DFT results

YIrZn in P31m, #157 by HISS → DOS within ~0.4 eV of EF 0.368 states/eV per atom
CaAl2Si2 in P6_3/mmc, #194, neutral Ca vacancy, 30-atom host supercell by hybrid DFT (HSE06) → DOS within ~0.4 eV of EF 0.205 states/eV per atom
Zr3Nb2MoN6 in P-6m2, #187, O incorporated on the N sublattice (site 2 of 3), 4.17% O substitution by SOGGA → DOS within ~0.4 eV of EF 0.430 states/eV per atom
IrNi2Sb6 in P-31m, Co substituting for Ni, 1 in 6 by HISS → DOS within ~0.4 eV of EF 0.276 states/eV per atom
Fe5Al3B2 in P4/mbm, #127 by hybrid DFT (HSE06) → DOS within ~0.4 eV of EF 0.269 states/eV per atom, spin polarisation in the vicinity of the Fermi level -19.20 %, highest spin magnetic moment among all atomic sites 2.348 Bohr magnetons
Ta4SnC2As in P-6m2, #187, Hf incorporated on the Ta sublattice (site 1 of 2), on 1 of 16 sublattice sites by vdW-DF3-opt2 → DOS within ~0.4 eV of EF 0.395 states/eV per atom
Hf4AuC2S in P-6m2, #187 by MS-B86bl → DOS within ~0.4 eV of EF 0.410 states/eV per atom
Ca2MgPd3As4 in P-4m2, #115 by optB88-vdW → DOS within ~0.4 eV of EF 0.361 states/eV per atom